| Formula | Symmetry | Functional | Mean density of states in a window of roughly ±0.2 eV centred on E$_{F}$ [states/eV per atom] | Fermi-surface average of v$_{F}$ [10⁵ m/s] | Total energy with respect to the Fm-3m structure [meV per atom] |
|---|---|---|---|---|---|
| MgZrPd$_{2}$ intermetallic | P4/mmm | WC | 0.773 | 3.905 | 28.21 |